First-principles data

(100) TlGeTe2 surface (space group Pbam) by r²SCAN+rVV10 (remark: perhaps lowered by a distortion) -> surface energy σ 0.24 J m-2
HoYO2(O2) (space group Cm), (001)-oriented surface by r2SCAN -> surface energy σ 1.10 J m-2
(110) Fe2Pd surface (space group Fd-3m) by r2SCAN -> surface energy σ 2.02 J m-2
(100) Cd3ZnSe4 surface (space group P-43m) by r²SCAN+rVV10 -> surface energy σ 0.61 J m-2
(10-11) BaPt3Zn2 surface (space group P6/mmm) by r2SCAN -> surface energy σ 1.26 J m-2
(22-1) LuNiC2 surface (space group Cm), spin polarization neglected by r2SCAN -> surface energy σ 1.83 J m-2
Sc2GaAl (space group Fm-3m), (111) surface by r²SCAN+rVV10 -> surface energy σ 1.52 J m-2
Ni2Be3Si (space group R3m), (10-14) surface, no spin by r2SCAN -> surface energy σ 2.11 J m-2
TaMo3 (space group Imma), (112) surface by r2SCAN -> surface energy σ 3.24 J m-2
Ti3CN (space group R3m), (01-18) surface by PBEsol -> surface energy σ 2.06 J m-2
(10-14) IrAlSi6 surface (space group R-3m) by r2SCAN -> surface energy σ 1.39 J m-2
(110) PrRe4B4 surface (space group P42/n) by r2SCAN -> surface energy σ 2.12 J m-2
(111) CrB-type scandium monosilicide surface by r2SCAN -> surface energy σ 1.29 J m-2
(001) HfSnO4 surface (space group P21212) by r2SCAN -> surface energy σ 1.52 J m-2
(221) L12 Ni3Cu surface by r2SCAN -> surface energy σ 2.23 J m-2
TaO (tantalum monoxide) (space group Pm-3m), (100)-oriented surface by PBEsol -> surface energy σ 1.86 J m-2
(0001) Ca3GeN3 surface (space group R-3) by r2SCAN -> surface energy σ 1.01 J m-2
(Se6)(Te3Se3) (space group R3), (01-12)-oriented surface by r²SCAN+rVV10 -> surface energy σ 0.20 J m-2
(100) NiZnGa4 surface (space group P4/mmm), spin polarization neglected by PBEsol -> surface energy σ 0.92 J m-2
(111) NaZn9Ga2 surface (space group I41/amd) by r2SCAN -> surface energy σ 0.83 J m-2
(10-14) BaCaPH surface (space group R3m) by r²SCAN+rVV10 -> surface energy σ 0.44 J m-2
(10-11) NaAgIn2Se4 surface (space group R3m) by r²SCAN+rVV10 -> surface energy σ 0.48 J m-2
PdSe2 (palladium diselenide) (space group C2/c), (111)-oriented surface by r2SCAN -> surface energy σ 0.69 J m-2
(01-16) BiSbTe4 surface (space group P3m1) by r2SCAN -> surface energy σ 0.27 J m-2
(211) LuZrCo4 surface (space group F-43m), spin polarization neglected by PBEsol -> surface energy σ 2.51 J m-2
Pb2ZrTiO6 (space group R3m), (0001) surface by r2SCAN -> surface energy σ 1.11 J m-2
(10-12) BaGe3 surface (space group P63/mmc) by r2SCAN -> surface energy σ 0.38 J m-2
(10-17) PbMgS2 surface (space group R-3m) by r2SCAN -> surface energy σ 0.39 J m-2
(0001) TcPt2 surface (space group P-3m1) by r²SCAN+rVV10 -> surface energy σ 1.92 J m-2
LaMg2Bi2 (space group P-3m1), (01-11) surface by r²SCAN+rVV10 -> surface energy σ 0.55 J m-2
(310) In3BrCl3 surface (space group Pm-3m) by r²SCAN+rVV10 -> surface energy σ 0.04 J m-2
MgAl2S4 (space group I-4), (100) surface by r2SCAN -> surface energy σ 0.74 J m-2